DFT results

1. near-interface O_C–H complex in the SiO2/4H-SiC(11-20) system, interface 1, 2.5 Å inside the 4H-SiC: HSE06 (remark: one site in one model; includes a wider rearrangement of the stack; not checked against measurements) binding energy (positive if bound) relative to a free H atom (charge +2 before and after) 2.94 eV